With transition-state theory on optB88-vdW//r2SCAN+rVV10, we obtain for the reaction Hf(NMe2)4 → Hf(NMe2)3* + NMe2* (Hf(NMe2)4 = tetrakis(dimethylamido)hafnium) at a full inhibitor layer of aniline (bound by aniline + OH* → C6H6N* + H2O; 4.2 per nm²) on OH-covered Cu2O(100) (5.6 bridging OH per nm²), a model for native Cu oxide (1.43 nm² supercell, gas pressure 10 Pa) (remark: not checked against measurements; from a constrained structure, not a true saddle; the final products' energy is unknown; with estimated vibrations) a lg(r_net / s⁻¹) per site, competing pathways excluded, T = 150 °C of -61.8, a lg(r_net / s⁻¹) per site, competing pathways excluded, T = 250 °C of -51.0 and a lg(r_net / s⁻¹) per site, competing pathways excluded, T = 350 °C of -43.7.
Calculations on an isolated pair of neutral Be and Pb atoms (lowest electronic state found, spin-unrestricted) with scalar-relativistic r2SCAN yield a 2M_S at R = 1.6 Å of 2, a 2M_S at R = 1.8 Å of 2, a 2M_S at R = 2 Å of 2 and a 2M_S at R = 2.2 Å of 2.
Calculations on Vac_Si in zinc-blende SiGe [No. 216] (an ordered alloy, charge +1, spin 1/2, about C3v symmetry, nucleus: Si with 4 Ge at 2.40 to 2.41 Å, 2.41 Å from the atom with the most spin, mean of 3 alike) with PBEsol on HSE06 geometries (remark: sensitive to the k-mesh; the isotropic part lacks core polarization) yield a ²⁹Si a_iso of -10.2 MHz and a b(²⁹Si) (A∥ = a + 2b) of -3.69 MHz.
Calculations on (110) cleavage of C (carbon) [No. 227] (cleaved between atomic layers spaced 1.26 Å apart) with r2SCAN meta-GGA yield a decohesion stress at 0.15 Å opening without atomic relaxation of 76.5 GPa, a decohesion stress at 0.3 Å opening without atomic relaxation of 114.6 GPa, a decohesion stress at 0.45 Å opening without atomic relaxation of 129.3 GPa, a decohesion stress at 0.53 Å opening without atomic relaxation of 131.1 GPa, a decohesion stress at 0.6 Å opening without atomic relaxation of 130.2 GPa and a decohesion stress at 0.8 Å opening without atomic relaxation of 119.8 GPa.